Calculated properties

adsorbed AlBr₂ on Mo(111)
functional: rev-vdW-DF2
remark: some starts fell apart, so it may be short-lived
shortest Al-Mo distance (adsorbate Al, surface Mo): 2.66 angstrom
shortest Br-Mo distance (adsorbate Br, surface Mo): 2.60 angstrom
maximum Al–Br bond distance in the adsorbate: 2.59 angstrom